Computed values

[PET-OMat-S (machine-learned potential)] trigonal SrGe2 in P-3m1, neutral vacancy on the strontium sublattice, 27-atom cell, Sr-rich: formation energy E_f = 2.4 eV